First-principles data

formula & symmetry & case & method & ML-potential energy change for the most favourable interchange of two atoms (ML-relaxed cells, not DFT-relaxed) [eV] & lowest alternative site-ordering energy with the crystal as zero, by MLIP on cells optimised with the MLIP and not DFT (smallest cells, or any cell when clearly below zero) [meV/atom] \\
\hline
pseudobrookite ferric titanate & - & pair: Fe Ti & a learned potential & -0.04 & -7 \\
rhombohedral Hf$_6$Mo$_2$Re$_6$W$_3$Zn & R-3m & pair: Mo Re & a learned potential & -0.11 & -11 \\
cubic Ba$_6$In$_4$Mg$_{19}$ & F-43m & pair: In Mg & a learned potential & -0.35 & -14 \\
Hf2TaO2N3 & Cmcm & pair: Hf Ta & a learned potential & 0.06 & -14 \\
hexagonal Al$_5$C$_3$N & P6$_3$/mmc & pair: C N & a learned potential & 0.02 & 8 \\
B2 IrLu & - & - & a learned potential & 4.50 & 304 \\
breithauptite (nickel antimonide) & P6$_3$/mmc & - & a learned potential & 4.60 & 687 \\